DFT results

Compound, Case, Theory, Remark, Quadrupole coupling C_Q of ¹⁷O [MHz], Field-gradient asymmetry η
amorphous In-Ga-O with In:Ga = 2:1, "O atom (bonded to 3 In and 1 Ga at 1.88 to 2.35 Å) (the lower in coupling of 2 such), undefected host, quenched structure no. 2", DFT-r2SCAN, such values missed their lab check; a learned potential made the glass, -1.64, 0.28